Calculated properties

| formula | symmetry | case | theory | result |
|---|---|---|---|---|
| C<sub>2</sub>H<sub>6</sub>Hg<sub>2</sub>O<sub>6</sub>S<sub>2</sub> | C2/c, monoclinic | P = 4.5 GPa | r2SCAN+D3(BJ) | longest distance from Hg to its first shell of neighbours 2.270 Å; change in volume -13.41 % |
| Hg3ZnSe4 | Amm2 | +1.5% biaxial strain in the (100) plane | r2SCAN meta-GGA | longest distance from Hg to its first shell of neighbours 2.708 Å; strain normal to the (100) plane -1.445 % |